DFT results

crystal, case, functional, remark, result
clean Ir(111) surface, "C atom (bonded to 3 H and N; one of 8 alike) of intact adsorbed Zr(NMe2)4, coverage 0.98 × 10¹⁴ cm⁻²", PBEsol ΔSCF on r²SCAN+rVV10 geometries, "its lab check passed, but had no case like this", "core-level C 1s binding energy (from the Fermi level, calibrated to one measured line) 284.62 eV"
clean Cu(111) surface, "C atom (bonded to 2 H, N and C) of intact adsorbed BuNH2, coverage 1.14 × 10¹⁴ cm⁻²", RPBE ΔSCF on r²SCAN+rVV10 geometries, "its lab check passed, but had no case like this; the hole is probably overscreened in this small cell", "core-level C 1s binding energy (from the Fermi level, calibrated to one measured line) 285.97 eV"
(110) face of silicon whose topmost atoms each carry a single hydrogen atom, "C atom (in C2H5; bonded to 3 H and C) of reacted C2H4 (turned into C2H5 (with H from the slab, on Si)), coverage 0.80 × 10¹⁴ cm⁻²", HSE06 ΔSCF on r²SCAN+rVV10 geometries, other products may be lower, "core-level C 1s binding energy (from the vacuum level of the adsorbate-free surface, calibrated to one measured line) 289.43 eV"
gaseous triethoxyphosphine (P(OEt)3), "C atom (bonded to 3 H and C; one of 3 alike), isolated molecule", PBEsol ΔSCF on r²SCAN+rVV10 geometries, -, "core-level C 1s binding energy (from the vacuum level, calibrated to one measured line) 290.69 eV; core-level C 1s binding-energy shift (relative to C bonded to 4 H in gaseous CH4) -0.15 eV"